DFT results

* beta-Ga2O3 (space group C2/m), Au on Ga's site, charge 0, on the Ga site with 6 O at 1.94 to 2.07 Å, atom: O with 2 Ga at 1.86 to 1.98 Å and 1 Au at 2.02 Å, 2.0 Å from the defect: HSE06 ΔSCF on r2SCAN geometries (remark: such values missed their lab check) oxygen 1s core-electron binding energy minus its value at the same site in the defect-free lattice 0.30 eV, O 1s binding energy minus its site-averaged value in the defect-free lattice 0.07 eV
* amorphous InGaZnO4 (cooled at 3 K/ps), O atom (neighbours Ga at 1.93 Å (which has 4 O), Ga at 1.98 Å (5 O), Zn at 2.06 Å (4 O), In at 2.33 Å (6 O); 2.44 Å from the defect) at an O vacancy (charge 0; the missing O was bonded to 1 In, 1 Ga and 2 Zn; nearest metals Zn at 1.4 Å, Zn at 1.7 Å, In at 2.3 Å, Ga at 2.7 Å and Ga at 3.1 Å): HSE06 ΔSCF on r2SCAN geometries (remark: not checked against measurements; a learned potential made the glass; includes a lasting rearrangement of the glass) ΔBE(O 1s) relative to the O mean in the defect-free film 0.54 eV